First-principles data

SrPb7Ti8O24 in Pm-3m, cubic by HSE06 => formation energy from the elements -2.5 eV/atom
chalcopyrite CuBSe2 by r2SCAN => degree of elongation of the equilibrium particle shape 1.35, equilibrium crystal shape (ECS) flatness 1, Wulff area fraction of the main facet family 55 %, mean surface energy of the equilibrium morphology 0.33 J/m^2, formation energy ΔEf for a 5 nm crystallite -0.139 eV/atom, Wulff shape sphericity Ψ 0.88
orthorhombic Ni3(AsO4)2 by r2SCAN+U+rVV10 => calculated minimum direct band gap 3.11 eV
rhombohedral GeTe, neutral Te vacancy by r2SCAN+rVV10 => change in net magnetic moment per vacancy 0.00 Bohr magnetons